| crystal | method | remark | ΔH^‡(298 K), single step [kJ/mol] |
|---|---|---|---|
| the gas-phase reaction SeH(iBu) → SeH2 + Me2C=CH2 | ωB97M(2)//PBE0-D3(BJ) | not checked against measurements | 274.7 |